First-principles data

Task: estimate the r2SCAN+D3(BJ) result for a Ti dopant on a Ta site in potassium tantalum oxide K₃TaO₈ [I-42m] (1 out of 4).
Answer: total magnetic moment per cell 1 Bohr magnetons and maximum atom-resolved spin moment 0.111 Bohr magnetons

Task: estimate the vdW-DF-cx result for the (11-20) surface of TiNb4AlC2 [P-6m2] (6.1 Å film).
Answer: work function φ 3.15 eV

Task: estimate the DFT (PBE) result for the titanium molybdenum nitride TiMoN₂ [P-6m2].
Answer: cell parameter a 2.868 angstrom and c 5.582 angstrom

Task: estimate the PBE+D3(BJ) result for Pt₃TaSSe₇ [P3m1].
Answer: N(E) within ~0.4 eV of EF 0.328 states/eV per atom

Task: estimate the r2SCAN+rVV10 result for a Nb dopant on a W site in a sheet of WCu₂P₂Cl₂ (1 out of 4) (remark: doubtful: it includes the strain energy of another functional's geometry).
Answer: substitution energy -1.36 eV

Task: estimate the DFT (r2SCAN) result for the (11-20) surface of CuPt-ordered In2AsSb [R3m] (6.7 Å film).
Answer: electron affinity (EA) 4.41 eV

Q: What does DFT (PBEsol) give for the (110) surface of CuInTe2 [I-42d] (6.7 Å film)?
A: The computed smallest direct gap is 0.832 eV.
Measurements on bulk CuInTe2 (chalcopyrite, I-42d) find a band gap of 0.95 eV (298 K).

Q: What does DFT (r2SCAN) give for the (100) facet of tantalum niobium vanadium carbide TaNb₃V₂C₆ [C2/m] (13.8 Å thick layer)?
A: The N(E) within ~0.2 eV of EF is 0.434 states/eV per atom.

Task: estimate the DFT (PBEsol) result for the (11-20) surface of Ga5As2Sb3 [R3m] (6.3 Å film).
Answer: electron affinity (EA) 4.73 eV

Task: estimate the DFT (PBE) result for a Pd dopant on a Ni site in nickel monoaluminide (NiAl) [R-3m] (+1.6% equibiaxial strain in (0001) ∥ cubic {111}, replacing 1 in every 16).
Answer: N(E) within ~0.4 eV of EF 0.496 states/eV per atom

Q: What does PBE0@PBE give for SiGe₂N₄ [P2₁/m]?
A: The computed energy gap is 5.13 eV.

Task: estimate the DFT (PBE) result for the (10-10) facet of 1T-platinum ditelluride (3.5 Å thick layer).
Answer: electron affinity (EA) 4.19 eV

Q: What does RPBE give for the (11-20) facet of zinc silicon nitride (ZnSiN₂) [R-3m] (7.1 Å thick layer)?
A: The ionization potential (IP) is 4.14 eV.

Q: What does PET-MAD-S 1.6+D3(BJ) (machine-learned potential) give for the calcium hafnium zirconium sulfide Ca₂HfZrS₆ [R3]?
A: The arithmetic mean of the Voigt and Reuss shear moduli is 29.74 GPa, the polycrystalline Young's modulus (Hill) is 78.73 GPa, the highest Γ-point phonon frequency of the simulation cell is 371.6 1/cm and the formation energy referenced to the R32 phases of CaZrS₃ and CaHfS₃ is -1.404 meV atom⁻¹.

Task: estimate the DFT (PBE) result for the (100) facet of cobalt nickel silicide CoNiSi₄ [Pmmn] (3.8 Å thick layer).
Answer: surface formation energy 1.45 J m-2

Q: What does DFT (PBE) give for GaInPAs [Cm]?
A: The volume is 25.0 Å³/atom.

Q: What does RPBE give for a neutral B vacancy defect (next to 6 B) in boron subphosphide (B₆P) [R-3m] (phosphorus-rich, 28 atoms/cell) (remark: doubtful: it includes the strain energy of another functional's geometry)?
A: The ΔEf is 4.48 eV.

Task: estimate the DFT (PBE) result for a two-dimensional crystal of Ta₃Se₅S (remark: doubtful).
Answer: work function φ 4.65 eV

Q: What does DFT (PBEsol) give for a neutral K vacancy defect in potassium tantalum niobium oxide K₂TaNbO₆ [Fm-3m] (40-atom simulation cell) (remark: doubtful)?
A: The total magnetic moment per cell is 0.133 Bohr magnetons and the maximum atom-resolved spin moment is 0.006 Bohr magnetons.

Task: estimate the SevenNet-l3i5 (machine-learned potential) result for the (11-20) facet of Ga₃PAsSb [P3m1] (6.1 Å thick layer).
Answer: surface formation energy 0.52 J m-2

Q: What does DFT (PBEsol) give for the (11-20) facet of SnCdSeTe [R3m] (6.4 Å thick layer)?
A: The electron affinity (EA) is 3.59 eV.

Q: What does PET-OMat-S (machine-learned potential) give for Ta substituting for Hf in FeB-type HfSi [Pnma] (1 in 16)?
A: The substitution energy is 0.77 eV.

Q: What does DFT (LDA) give for the (101) facet of Mg₂Ni intermetallic [I4/mcm] (7.9 Å thick layer)?
A: The work function φ is 3.93 eV.

Task: estimate the DFT (r2SCAN) result for a neutral C vacancy defect in dilanthanum tricarbide (La₂C₃) [I-43d] (lanthanum-rich, 40 atoms/cell).
Answer: ΔEf 0.39 eV

Task: estimate the RPBE result for the (110) surface of rock-salt ScN [Fm-3m] (6.3 Å film).
Answer: computed smallest direct gap 1.134 eV
Experimentally, bulk ScN (rock-salt, Fm-3m) has a smallest direct gap of 2.1 eV.

Q: What does DFT (PBE) give for Nb₂Sc₂BC [Cm]?
A: The ΔEf is -0.36 eV per atom.

Task: estimate the DFT (PBE) result for a neutral O vacancy in double perovskite Ba2NiMoO6 [Fm-3m] (30-atom cell, from the pure elements).
Answer: ΔEf 3.47 eV

Q: What does DFT (r2SCAN) give for AuInSn intermetallic [C2/m]?
A: The ΔEf is -0.09 eV per atom.

Q: What does revPBE give for the (110) facet of Mg₂PdZn intermetallic [P4/mmm] (6.8 Å thick layer)?
A: The N(E) within ~0.2 eV of EF is 0.339 states/eV per atom.

Task: estimate the SevenNet-l3i5+D3(BJ) (machine-learned potential) result for a neutral O vacancy (site 5 of 6) in α-Bi2SeO5 [Aem2] (32-atom cell, from the pure elements).
Answer: ΔEf 2.31 eV

Q: What does PBE+D3(BJ) give for the strontium calcium silicide Sr₃CaSi₈ [C222] (remark: doubtful)?
A: The N(E) within ~0.4 eV of EF is 0.291 states/eV per atom.

Task: estimate the PBE+D3(BJ) result for a two-dimensional crystal of tetragonal ferrous telluride (2-layer).
Answer: cleaving energy 0.62 J m-2